{"compound": "rock-salt MgS", "method": "r2SCAN", "net magnetic moment μ [Bohr magnetons per atom]": 0.00}
{"compound": "Li2SnSiS4(1 0 1) surface", "space_group": "I-42m, tetragonal", "method": "r2SCAN", "surface formation energy [J m-2]": 0.27}
{"compound": "Y2Ge2O7", "space_group": "P2_1/c, monoclinic", "method": "r2SCAN+rVV10", "calculated bandgap energy [eV]": 4.56}
{"compound": "CaHfSb2", "space_group": "R-3m, rhombohedral", "method": "r2SCAN", "bulk modulus B [GPa]": 60}